DFT results

TaVGe [Pnma], Zr substituting for V, 25% Zr; vdW-DF2; density of states within about 0.4 eV of the Fermi level 0.434 states/eV per atom
La8NP3S3 [R-3m, rhombohedral], Te(S), sublattice concentration 1/6; r2SCAN+SOC; density of states within about 0.4 eV of the Fermi level 0.604 states/eV per atom
Fe5CoPd2Pt2 [Pmm2]; GGA-PBEsol; density of states within about 0.4 eV of the Fermi level 0.886 states/eV per atom; spin polarisation near the Fermi level -42.33 %; largest spin moment on one atom 2.926 μB; energy of mixing from Fe5CoPt4 and Fe5CoPd4 in the Pmmm structure -2.793 meV/atom
Mo5Ta2Ti [Fmmm, orthorhombic]; HSE; density of states within about 0.4 eV of the Fermi level 0.637 states/eV per atom